Simulation summary

1. gas-phase reaction Mo(MeCp)(CO)2(NO) + Si(OH)(NH2)3 → Mo(OSi(NH2)3)(CO)2(NO) + MeCpH, second reactant: a molecular model of a silanol on nitride; surface modeled: silicon nitride; MeCpH: 1-methylcyclopentadiene: transition-state theory with Eckart tunneling on PW6B95-D3(BJ)//ωB97X-D3(BJ) (remark: not checked against measurements; another of the model's groups binds in the highest saddle, which may lie too low; part of the path wasn't followed, so the barrier may be higher) log10 of the rate constant in cm³ molecule⁻¹ s⁻¹ (100 °C, high-pressure limit) -26.8, log10 of the rate constant in cm³ molecule⁻¹ s⁻¹ (200 °C, high-pressure limit) -24.8, log10 of the rate constant in cm³ molecule⁻¹ s⁻¹ (300 °C, high-pressure limit) -23.5, log10 of the rate constant in cm³ molecule⁻¹ s⁻¹ (400 °C, high-pressure limit) -22.5
2. the gas-phase abstraction Al(CH3)2Cl + Cl → Al(CH2)(CH3)Cl + HCl: transition-state theory with Eckart tunneling on PBE0-D3(BJ)//ωB97X-D3(BJ) (remark: in ωB97M-V at 300 °C it's limited by collisions, so only an upper bound; overstated, as the saddle lies below the reactants; the pair may be trapped as a complex) log10 of the rate constant in cm³ molecule⁻¹ s⁻¹ (100 °C, high-pressure limit) -9.4, log10 of the rate constant in cm³ molecule⁻¹ s⁻¹ (200 °C, high-pressure limit) -9.3, log10 of the rate constant in cm³ molecule⁻¹ s⁻¹ (300 °C, high-pressure limit) -9.3, log10 of the rate constant in cm³ molecule⁻¹ s⁻¹ (400 °C, high-pressure limit) -9.3
3. gas-phase reaction NbCl5 + N2H4 → Nb(NH2NH)Cl4 + HCl: transition-state theory with Eckart tunneling on CCSD(T)//ωB97X-D3(BJ) (remark: the same calculation in ωB97M-V missed its lab check on rates; overstated, as the saddle lies below the reactants; its basis overbinds saddles with such heavy atoms, so the barrier is probably too low) log10 of the rate constant in cm³ molecule⁻¹ s⁻¹ (100 °C, high-pressure limit) -13.7, log10 of the rate constant in cm³ molecule⁻¹ s⁻¹ (200 °C, high-pressure limit) -14.1, log10 of the rate constant in cm³ molecule⁻¹ s⁻¹ (300 °C, high-pressure limit) -14.3, log10 of the rate constant in cm³ molecule⁻¹ s⁻¹ (400 °C, high-pressure limit) -14.4
4. gas-phase ligand exchange Ru(C2H5)Cp(CO)2 + AlH3 → RuHCp(CO)2 + AlH2(C2H5): transition-state theory with Eckart tunneling on r2SCAN-D4//ωB97X-D3(BJ) (remark: not checked against measurements) log10 of the rate constant in cm³ molecule⁻¹ s⁻¹ (100 °C, high-pressure limit) -26.9, log10 of the rate constant in cm³ molecule⁻¹ s⁻¹ (200 °C, high-pressure limit) -24.2, log10 of the rate constant in cm³ molecule⁻¹ s⁻¹ (300 °C, high-pressure limit) -22.3, log10 of the rate constant in cm³ molecule⁻¹ s⁻¹ (400 °C, high-pressure limit) -21.0
5. the gas-phase ligand exchange RhCl(PF3)2 + SiH2Cl2 → RhH(PF3)2 + SiHCl3: transition-state theory with Eckart tunneling on ωB97M-V//ωB97X-D3(BJ) (remark: not checked against measurements; overstated, as the saddle lies below the reactants) log10 of the rate constant in cm³ molecule⁻¹ s⁻¹ (100 °C, high-pressure limit) -9.8, log10 of the rate constant in cm³ molecule⁻¹ s⁻¹ (200 °C, high-pressure limit) -10.7, log10 of the rate constant in cm³ molecule⁻¹ s⁻¹ (300 °C, high-pressure limit) -11.5, log10 of the rate constant in cm³ molecule⁻¹ s⁻¹ (400 °C, high-pressure limit) -12.1
6. the gas-phase oxidative addition MoCp2 + SiH2Cl2 → MoH(SiHCl2)Cp2: transition-state theory with Eckart tunneling on PBE0-D3(BJ)//ωB97X-D3(BJ) (remark: the same calculation in ωB97M-V missed its lab check on rates; needs a change of spin, so may be far slower; may be far slower at low pressure) log10 of the rate constant in cm³ molecule⁻¹ s⁻¹ (100 °C, triplet path, high-pressure limit) -14.8, log10 of the rate constant in cm³ molecule⁻¹ s⁻¹ (200 °C, triplet path, high-pressure limit) -14.9, log10 of the rate constant in cm³ molecule⁻¹ s⁻¹ (300 °C, triplet path, high-pressure limit) -14.9, log10 of the rate constant in cm³ molecule⁻¹ s⁻¹ (400 °C, triplet path, high-pressure limit) -14.9
7. gas-phase reaction Si(CH3)3(NHSi(CH3)3) + Si(O)(OSiH3)3 → Si(CH2)(CH3)2(NHSi(CH3)3) + Si(OH)(OSiH3)3, second reactant: a molecular model of a non-bridging oxygen, which is an Si-O radical; surface modeled: silica: transition-state theory with Eckart tunneling on PBE0-D3(BJ)//ωB97X-D3(BJ) (remark: not checked against measurements; overstated, as the saddle lies below the reactants) log10 of the rate constant in cm³ molecule⁻¹ s⁻¹ (100 °C, high-pressure limit) -12.9, log10 of the rate constant in cm³ molecule⁻¹ s⁻¹ (200 °C, high-pressure limit) -13.9, log10 of the rate constant in cm³ molecule⁻¹ s⁻¹ (300 °C, high-pressure limit) -14.6, log10 of the rate constant in cm³ molecule⁻¹ s⁻¹ (400 °C, high-pressure limit) -15.0
8. the gas-phase abstraction In(CH3)3 + CH3 → In(CH2)(CH3)2 + CH4: transition-state theory with Eckart tunneling on PW6B95-D3(BJ)//ωB97X-D3(BJ) log10 of the rate constant in cm³ molecule⁻¹ s⁻¹ (100 °C, high-pressure limit) -17.9, log10 of the rate constant in cm³ molecule⁻¹ s⁻¹ (200 °C, high-pressure limit) -17.0, log10 of the rate constant in cm³ molecule⁻¹ s⁻¹ (300 °C, high-pressure limit) -16.3, log10 of the rate constant in cm³ molecule⁻¹ s⁻¹ (400 °C, high-pressure limit) -15.8
9. gas-phase ligand-exchange reaction RuF5 + AlH3 → RuHF4 + AlH2F: transition-state theory with Eckart tunneling on ωB97M-V//ωB97X-D3(BJ) (remark: not checked against measurements; part of the path wasn't followed, so the barrier may be higher; overstated, as the saddle lies below the reactants; the pair may be trapped as a complex) log10 of the rate constant in cm³ molecule⁻¹ s⁻¹ (100 °C, high-pressure limit) -9.5, log10 of the rate constant in cm³ molecule⁻¹ s⁻¹ (200 °C, high-pressure limit) -9.8, log10 of the rate constant in cm³ molecule⁻¹ s⁻¹ (300 °C, high-pressure limit) -10.2, log10 of the rate constant in cm³ molecule⁻¹ s⁻¹ (400 °C, high-pressure limit) -10.5
10. gas-phase reaction HfCpCl3 + cyclo[NHSiH2NHSiH2] → Hf(NHSiH2NHSiH2Cl)CpCl2, second reactant: a molecular model of a silazane ring of two Si; surface modeled: silicon nitride: transition-state theory with Eckart tunneling on r2SCAN-D4//ωB97X-D3(BJ) (remark: not checked against measurements; a structure keeps a stray imaginary mode; overstated, as the saddle lies below the reactants) log10 of the rate constant in cm³ molecule⁻¹ s⁻¹ (100 °C, high-pressure limit) -16.0, log10 of the rate constant in cm³ molecule⁻¹ s⁻¹ (200 °C, high-pressure limit) -16.2, log10 of the rate constant in cm³ molecule⁻¹ s⁻¹ (300 °C, high-pressure limit) -16.2, log10 of the rate constant in cm³ molecule⁻¹ s⁻¹ (400 °C, high-pressure limit) -16.2
11. gas-phase ligand-exchange reaction SiBr4 + BH3 → SiHBr3 + BH2Br: transition-state theory with Eckart tunneling on PW6B95-D3(BJ)//ωB97X-D3(BJ) (remark: not checked against measurements) log10 of the rate constant in cm³ molecule⁻¹ s⁻¹ (100 °C, high-pressure limit) -19.4, log10 of the rate constant in cm³ molecule⁻¹ s⁻¹ (200 °C, high-pressure limit) -18.0, log10 of the rate constant in cm³ molecule⁻¹ s⁻¹ (300 °C, high-pressure limit) -17.1, log10 of the rate constant in cm³ molecule⁻¹ s⁻¹ (400 °C, high-pressure limit) -16.4
12. gas-phase ligand-exchange reaction Ta(CH3)3Cl2 + Si2H6 → TaH(CH3)2Cl2 + CH3SiH2SiH3: transition-state theory with Eckart tunneling on PW6B95-D3(BJ)//ωB97X-D3(BJ) (remark: not checked against measurements) log10 of the rate constant in cm³ molecule⁻¹ s⁻¹ (100 °C, high-pressure limit) -30.3, log10 of the rate constant in cm³ molecule⁻¹ s⁻¹ (200 °C, high-pressure limit) -27.1, log10 of the rate constant in cm³ molecule⁻¹ s⁻¹ (300 °C, high-pressure limit) -25.0, log10 of the rate constant in cm³ molecule⁻¹ s⁻¹ (400 °C, high-pressure limit) -23.5
13. gas-phase silylation reaction ScCl3 + SiH4 → Sc(SiH3)Cl2 + HCl: transition-state theory with Eckart tunneling on PBE0-D3(BJ)//ωB97X-D3(BJ) (remark: not checked against measurements; in ωB97M-V at 300 °C it's limited by the products' separation, so only an upper bound) log10 of the rate constant in cm³ molecule⁻¹ s⁻¹ (100 °C, high-pressure limit) -37.7, log10 of the rate constant in cm³ molecule⁻¹ s⁻¹ (200 °C, high-pressure limit) -31.4, log10 of the rate constant in cm³ molecule⁻¹ s⁻¹ (300 °C, high-pressure limit) -27.3, log10 of the rate constant in cm³ molecule⁻¹ s⁻¹ (400 °C, high-pressure limit) -24.4
14. the gas-phase oxidative addition Rh(C2H4)2(acac) + H2O → RhH(C2H4)2(acac)(OH), acac: acetylacetonate: transition-state theory with Eckart tunneling on PW6B95-D3(BJ)//ωB97X-D3(BJ) (remark: the same calculation in ωB97M-V missed its lab check on rates; may be far slower at low pressure) log10 of the rate constant in cm³ molecule⁻¹ s⁻¹ (100 °C, high-pressure limit) -36.5, log10 of the rate constant in cm³ molecule⁻¹ s⁻¹ (200 °C, high-pressure limit) -31.7, log10 of the rate constant in cm³ molecule⁻¹ s⁻¹ (300 °C, high-pressure limit) -28.5, log10 of the rate constant in cm³ molecule⁻¹ s⁻¹ (400 °C, high-pressure limit) -26.1
15. gas-phase protolysis MoO2Cl2 + CH3CH(CH3)OH → MoO2(CH3CH(CH3)O)Cl + HCl: transition-state theory with Eckart tunneling on ωB97M-V//ωB97X-D3(BJ) (remark: this method missed its lab check on rates) log10 of the rate constant in cm³ molecule⁻¹ s⁻¹ (100 °C, high-pressure limit) -18.2, log10 of the rate constant in cm³ molecule⁻¹ s⁻¹ (200 °C, high-pressure limit) -17.6, log10 of the rate constant in cm³ molecule⁻¹ s⁻¹ (300 °C, high-pressure limit) -17.2, log10 of the rate constant in cm³ molecule⁻¹ s⁻¹ (400 °C, high-pressure limit) -17.0
16. gas-phase reaction MoO2Br2 + Si(OH)(OSiH3)3 → MoO2(OH)Br + SiBr(OSiH3)3, second reactant: a molecular model of a lone silanol; surface modeled: silica: transition-state theory with Eckart tunneling on r2SCAN-D4//ωB97X-D3(BJ) (remark: not checked against measurements) log10 of the rate constant in cm³ molecule⁻¹ s⁻¹ (100 °C, high-pressure limit) -29.5, log10 of the rate constant in cm³ molecule⁻¹ s⁻¹ (200 °C, high-pressure limit) -26.9, log10 of the rate constant in cm³ molecule⁻¹ s⁻¹ (300 °C, high-pressure limit) -25.2, log10 of the rate constant in cm³ molecule⁻¹ s⁻¹ (400 °C, high-pressure limit) -23.9
17. gas-phase reaction SiH(CH3)3 + HCl → SiCl(CH3)3 + H2: transition-state theory with Eckart tunneling on PBE0-D3(BJ)//ωB97X-D3(BJ) (remark: the same calculation in ωB97M-V missed its lab check on rates) log10 of the rate constant in cm³ molecule⁻¹ s⁻¹ (100 °C, high-pressure limit) -29.1, log10 of the rate constant in cm³ molecule⁻¹ s⁻¹ (200 °C, high-pressure limit) -25.7, log10 of the rate constant in cm³ molecule⁻¹ s⁻¹ (300 °C, high-pressure limit) -23.4, log10 of the rate constant in cm³ molecule⁻¹ s⁻¹ (400 °C, high-pressure limit) -21.8
18. gas-phase reaction PtCl2(CO)2 + HCOOH → Pt(HCOO)Cl(CO)2 + HCl: transition-state theory with Eckart tunneling on r2SCAN-D4//ωB97X-D3(BJ) (remark: the same calculation in ωB97M-V missed its lab check on rates) log10 of the rate constant in cm³ molecule⁻¹ s⁻¹ (100 °C, high-pressure limit) -19.2, log10 of the rate constant in cm³ molecule⁻¹ s⁻¹ (200 °C, high-pressure limit) -18.3, log10 of the rate constant in cm³ molecule⁻¹ s⁻¹ (300 °C, high-pressure limit) -17.7, log10 of the rate constant in cm³ molecule⁻¹ s⁻¹ (400 °C, high-pressure limit) -17.2
19. gas-phase reaction Si(CH3)3(NHSi(CH3)3) + HOSiH2OSiH2OH → Si(CH3)3(OSiH2OSiH2OH) + Si(CH3)3(NH2), second reactant: a molecular model of a pair of neighbouring silanols; surface modeled: silica: transition-state theory with Eckart tunneling on PBE0-D3(BJ)//ωB97X-D3(BJ) (remark: not checked against measurements; a proton relay through the neighboring OH wasn't searched, and can be far lower) log10 of the rate constant in cm³ molecule⁻¹ s⁻¹ (100 °C, high-pressure limit) -24.9, log10 of the rate constant in cm³ molecule⁻¹ s⁻¹ (200 °C, high-pressure limit) -23.5, log10 of the rate constant in cm³ molecule⁻¹ s⁻¹ (300 °C, high-pressure limit) -22.6, log10 of the rate constant in cm³ molecule⁻¹ s⁻¹ (400 °C, high-pressure limit) -21.9
20. the gas-phase silylation TiCl4 + SiH2Cl2 → Ti(SiHCl2)Cl3 + HCl: transition-state theory with Eckart tunneling on PW6B95-D3(BJ)//ωB97X-D3(BJ) (remark: not checked against measurements) log10 of the rate constant in cm³ molecule⁻¹ s⁻¹ (100 °C, high-pressure limit) -40.1, log10 of the rate constant in cm³ molecule⁻¹ s⁻¹ (200 °C, high-pressure limit) -34.6, log10 of the rate constant in cm³ molecule⁻¹ s⁻¹ (300 °C, high-pressure limit) -31.0, log10 of the rate constant in cm³ molecule⁻¹ s⁻¹ (400 °C, high-pressure limit) -28.4
21. gas-phase ligand-exchange reaction IrF6 + BCl3 → IrClF5 + BCl2F: transition-state theory with Eckart tunneling on PW6B95-D3(BJ)//ωB97X-D3(BJ) (remark: not checked against measurements; strong spin-orbit coupling is left out) log10 of the rate constant in cm³ molecule⁻¹ s⁻¹ (100 °C, high-pressure limit) -22.0, log10 of the rate constant in cm³ molecule⁻¹ s⁻¹ (200 °C, high-pressure limit) -20.2, log10 of the rate constant in cm³ molecule⁻¹ s⁻¹ (300 °C, high-pressure limit) -19.1, log10 of the rate constant in cm³ molecule⁻¹ s⁻¹ (400 °C, high-pressure limit) -18.2
22. the gas-phase reaction MoO2Br2 + Si(OH)(OSiH3)3 → MoO(OSi(OSiH3)3)(OH)Br2, second reactant: a molecular model of a lone silanol; surface modeled: silica: transition-state theory with Eckart tunneling on ωB97M-V//ωB97X-D3(BJ) (remark: not checked against measurements) log10 of the rate constant in cm³ molecule⁻¹ s⁻¹ (100 °C, high-pressure limit) -26.4, log10 of the rate constant in cm³ molecule⁻¹ s⁻¹ (200 °C, high-pressure limit) -24.7, log10 of the rate constant in cm³ molecule⁻¹ s⁻¹ (300 °C, high-pressure limit) -23.5, log10 of the rate constant in cm³ molecule⁻¹ s⁻¹ (400 °C, high-pressure limit) -22.6
23. the gas-phase protolysis Si(CH3)3(N(CH3)2) + HCOOH → Si(CH3)3(OCHO) + HN(CH3)2: transition-state theory with Eckart tunneling on PBE0-D3(BJ)//ωB97X-D3(BJ) (remark: the same calculation in ωB97M-V missed its lab check on rates; overstated, as the saddle lies below the reactants) log10 of the rate constant in cm³ molecule⁻¹ s⁻¹ (100 °C, high-pressure limit) -17.8, log10 of the rate constant in cm³ molecule⁻¹ s⁻¹ (200 °C, high-pressure limit) -17.4, log10 of the rate constant in cm³ molecule⁻¹ s⁻¹ (300 °C, high-pressure limit) -17.1, log10 of the rate constant in cm³ molecule⁻¹ s⁻¹ (400 °C, high-pressure limit) -16.8
24. gas-phase silylation reaction IrCl3 + SiH4 → Ir(SiH3)Cl2 + HCl: transition-state theory with Eckart tunneling on CCSD(T)//ωB97X-D3(BJ) (remark: not checked against measurements; in ωB97M-V at 300 °C it's limited by collisions, so only an upper bound; a large T1 diagnostic; overstated, as the saddle lies below the reactants; strong spin-orbit coupling is left out; its basis overbinds saddles with such heavy atoms, so the barrier is probably too low) log10 of the rate constant in cm³ molecule⁻¹ s⁻¹ (100 °C, high-pressure limit) -9.4, log10 of the rate constant in cm³ molecule⁻¹ s⁻¹ (200 °C, high-pressure limit) -9.3, log10 of the rate constant in cm³ molecule⁻¹ s⁻¹ (300 °C, high-pressure limit) -9.4, log10 of the rate constant in cm³ molecule⁻¹ s⁻¹ (400 °C, high-pressure limit) -9.5